Simulation summary

Q: What does DFT-r2SCAN give for HfTiSi₂ (space group Pmc2₁, no. 26) ((1,1) superlattice)?
A: The mean distance from Hf to its 7 nearest neighbours is 2.695 Å.

Q: What does DFT-PBEsol give for HfZrO4 (space group Pc) (1 + 1 superlattice)?
A: The mean distance from Hf to its 7 nearest neighbours is 2.134 Å and the mean distance from Zr to its 7 nearest neighbours is 2.155 Å.